Cr₂N (space group P3̄1m) was studied in DFT-r2SCAN, where its ρ equals 6.36 g/cm^3, its formation energy with respect to competing phases equals 138 meV/atom, its atomisation energy per atom equals 4.36 eV atom⁻¹ and its density of states at the Fermi level equals 0.42 per eV per atom. When it is measured, the density is 6.51 g/cm³ (hexagonal, theoretical density) and the cohesive energy is 4.78 eV per atom (hexagonal, atomization enthalpy at 298 K, thermochemical cycle). Sc₂MoO₆ (space group Pbcn) (nonmagnetic calculation) was studied in DFT-r2SCAN, where its heat of formation equals -3.07 eV atom⁻¹. B₃P₃N₈ (space group P1̄) (nonmagnetic calculation) was studied in DFT-HSE06, where its heat of formation equals -0.71 eV atom⁻¹. Sr₂Cu₂IrO₅ (space group I4/mmm) was studied in DFT-r2SCAN, where its heat of formation equals -1.63 eV atom⁻¹. Within DFT-r2SCAN, Sc₂Re (space group R3̄m) is found to have a volume of 20.4 Å3/atom. Within r2SCAN+U, CdMn₃Ti₂O₈ (space group P222₁) is found to have a largest local moment of 4.21 μB, a μ0M of 0.00 T and a ferromagnetic stabilization energy relative to the lowest competing magnetic order of -28 meV per magnetic atom. Ni₂AlSi (space group P4/mmm) was studied in DFT-r2SCAN, where its shear modulus equals 80.7 GPa and its Young modulus equals 213 GPa. Within DFT-r2SCAN, Zr₆MnRu₃Al₂O₂ (space group P4mm) is found to have a compression modulus of 161 GPa.